First-principles data

- Rb2TiBrI5 (I4mm, no. 107), neutral iodine-on-bromine antisite, 36-atom cell, from the pure elements: PET-OMat-S (machine-learned potential) ΔEf 0.61 eV
- Zr2TaGe2(100) surface (P4/mbm, no. 127), 3.5 Å film: r2SCAN+SOC surface formation energy 2.43 J/m²
- PdPtGe (I-4m2), Co substituting for Pt, 25% Co: DFT (PBEsol) electronic density of states near the Fermi level (within about 0.4 eV) 0.373 states/eV per atom
- Sc6Sb2P (P-62m, no. 189): PET-OMat-S (machine-learned potential) incompressibility 81 GPa
- TiMo6Co (C2/m), neutral Mo vacancy (next to 2 Co, 10 Mo and 2 Ti), 24-atom cell, from the pure elements: DFT (PBEsol) ΔEf 2.80 eV
- RuNi2Al3 (P-3m1, no. 164), neutral nickel vacancy, 36-atom cell, from the pure elements: r2SCAN meta-GGA ΔEf 1.11 eV
- GdP5(001) surface (P21/m, no. 11), 10.4 Å film: DFT (PBEsol) (remark: doubtful: the cell's symmetry or starting geometry may have kept it from a lower structure) surface formation energy 1.44 J/m²
- SrAu2SnSe4(010) surface (I222, no. 23), 19.7 Å film: HSE06 hybrid DFT computed direct gap Eg,dir 1.776 eV
- TiCo2Ni3Al4 (P4mm, no. 99), zinc substitutional on aluminum (site 2 of 4), 12.5% Zn: vdW-DF2 electronic density of states near the Fermi level (within about 0.4 eV) 0.631 states/eV per atom, near-EF spin polarization 3.50 %, net spin magnetic moment per cell 0.778 Bohr magnetons, highest spin moment of any atom 0.261 Bohr magnetons
- Zr5TaZn4 (P4/mmm): BEEF-vdW (remark: doubtful: it includes the strain energy of another functional's geometry) formation energy per atom -0.19 eV atom⁻¹
- LiInSe2 (I41/amd, no. 141), chlorine substitutional on selenium, 1 in 16: DFT (PBEsol) energy of substitution -1.15 eV
- CdZn2STe2(100) surface (I-4m2, no. 119), 8.4 Å film: r2SCAN meta-GGA computed direct gap Eg,dir 1.578 eV
- Mo6S7Br (P1, no. 1), middle pair: HSE06 hybrid DFT computed maximum bandgap in the neighbourhood of the Fermi energy 0.971 eV, computed occupied-unoccupied gap 0.000 eV
- KTi3O6 (P21/m, no. 11): DFT-LDA computed band gap Eg 0.00 eV
- CsYbS2(11-20) surface (R-3m, no. 166), 4.0 Å film: SCAN+rVV10 (remark: 4f levels left out) ionization potential 5.25 eV
- Ta3Ru2Al (P4/mmm, no. 123): SevenNet-l3i5 (machine-learned potential) formation energy per atom -0.30 eV atom⁻¹
- MgCu2In (P63/mmc, no. 194): r2SCAN meta-GGA electronic density of states near the Fermi level (within about 0.2 eV) 0.277 states/eV per atom
- Hf2ZrCN2 (Immm, no. 71): DFT (PBEsol) incompressibility 268 GPa
- TiAu2Al (P4/mmm): PBEsol+DMFT highest long-lived on-site d-electron moment in the paramagnetic (PM) phase 0.577 Bohr magnetons, highest instantaneous on-site magnetic moment of the d electrons 1.726 Bohr magnetons, effective mass enhancement 1.503
- Mn2FeB2 (P4/mbm, no. 127), sulfur substitutional on boron, 25% S: HSE06 hybrid DFT electronic density of states near the Fermi level (within about 0.4 eV) 0.242 states/eV per atom, near-EF spin polarization -19.99 %, net spin magnetic moment per cell 18.57 Bohr magnetons, highest spin moment of any atom 3.656 Bohr magnetons
- TaPt3Se8 (P-3m1, no. 164), sulfur substitutional on selenium (site 2 of 4), 1 in 24: r2SCAN+D3(BJ) energy of substitution -0.11 eV
- CaTi2O4 (Cmcm, no. 63): DFT-LDA electronic density of states near the Fermi level (within about 0.4 eV) 0.428 states/eV per atom
- MgSc3Ni2(110) surface (P4/mmm, no. 123), 8.9 Å film: DFT-LDA work function φ 3.55 eV
- Fe10Co12AlIn (C2/m, no. 12): DFT (PBEsol) magnetization M 1.93 μB/atom